Simulation summary

DFT (r2SCAN) run on MgFeGe2 in Pbam finished: bulk modulus B_0 = 76 GPa
hybrid DFT (HSE06) run on hexagonal AlVN2 in P6_3/mmc, no. 194 finished: HSE06 bulk modulus = 326 GPa, shear modulus (HSE06) = 277 GPa, E (HSE06) = 648 GPa
DFT (r2SCAN) run on cubic CaY2O4 in Fd-3m, no. 227 finished: calculated smallest direct gap = 4.92 eV
DFT (r2SCAN) run on orthorhombic Mn3Rh2AuHg2 in Pmm2, no. 25 finished: max. atomic moment = 4.00 μ_B, μ_0M = 0.00 T, spin polarization ratio at the Fermi energy (absolute value) = 0.00 %, energy advantage of parallel spin alignment over the best alternative arrangement = -22 meV per magnetic atom
hybrid DFT (HSE06) run on rh-indium sesquioxide finished: calculated smallest direct gap = 2.74 eV, calculated E_gap with SO coupling = 2.74 eV [lab value: band gap = 3.0 eV (corundum type, approximate); In2O3 (cubic, Ia-3): band gap = 2.8 eV]
r2SCAN+rVV10 run on tetragonal TiSnO3 in P4mm, no. 99 finished: shear modulus μ = 45 GPa, Young's modulus = 115 GPa
DFT (r2SCAN) run on (120) orthorhombic W2Mo2C3 surface in Pmn2_1, no. 31 finished: γ_surf = 3.17 J/m2
DFT (r2SCAN) run on (10-17) rhombohedral Ca3TbAu2As4 surface in R-3m, no. 166 finished: γ_surf = 0.76 J/m2
DFT (r2SCAN) run on Fe4CoAs4 in I4/m finished: ρ_calc = 7.20 g/cm^3, decomposition energy (negative if stable) = 110 meV/atom, E_coh = 3.92 eV atom⁻¹, density of states at the Fermi level = 0.40 per eV per atom
DFT (PBEsol) run on orthorhombic BaSrMg2Ta2N6 in Pmmn, no. 59 finished: enthalpy of formation = -1.18 eV atom⁻¹
RPBE run on Ga2AlSe3 in P-31m, compare: mixture finished: bandgap computed using the RPBE functional = 1.51 eV
DFT (r2SCAN) run on orthorhombic ScUS3 in Cmcm, no. 63 finished: average volume per atom = 21.2 A^3/atom